compound, symmetry, system, functional, result
CrVS4, #187, "+1.5% biaxial strain in the (0001) plane, other dimensions held", rev-vdW-DF2, density of states within about 0.2 eV of the Fermi level 0.395 states/eV per atom; spin polarisation near the Fermi level -26.33 %; largest spin moment on one atom 0.584 μB
SbAuS3, #15, -, DFT (PBE), formation energy -0.02 eV/atom
Hf3Zr3Al6C10, #164, -2% uniaxial strain along [0001], PET-OMAD-S (machine-learned potential), "energy relative to the unstrained cell 4.811 meV/atom; uniaxial stress, positive in tension -6.587 GPa"
LuAgS2, #141, -1.6% biaxial strain in the (100) plane, HSE06@PBE, theoretical smallest direct gap 3.671 eV
Pb3SnO4, #6, -2% biaxial strain in the (001) plane, HSE06@PBE, theoretical band gap 2.46 eV
GaAlO3, #9, -, DFT (PBE), density 3.636 g/cm³; mean distance to the nearest neighbour 1.806 Å; lattice constant a 9.459 Å; lattice constant b 5.835 Å; lattice constant c 5.204 Å; β of the conventional cell 113.0 °
NiMn2SnO6, #146, +1.5% biaxial strain in the (0001) plane, HSE03, largest spin moment on one atom 4.368 μB
ordered Cd0.5Zn0.5S, #156, +2% uniaxial strain along [0001], DFT (PBEsol), theoretical band gap 1.21 eV